crystal  case  theory  remark  stable defect charge at E_F = E_V of 1L-MoS2 [e]  lowest-energy charge state when the Fermi level is at the conduction band edge of the MoS2 monolayer [e]
S on O's site near the interface of amorphous HfO2 on monolayer MoS2  1.4 Å into the amorphous HfO2 from interface 2, at a site bonded to 3 Hf  TASK  one site in one model; shallow levels aren't counted; includes a wider rearrangement of the stack; its depth differs with its charge  4  0.00
an O vacancy near the interface of amorphous Al2O3 on monolayer MoS2  3.8 Å into the amorphous Al2O3 from interface 2, at a site bonded to 3 Al  HSE06+D3(BJ)  one site in one model; shallow levels aren't counted; a nearby site is lower; a lower state of another sort isn't counted; a lower structure may be missing  2  1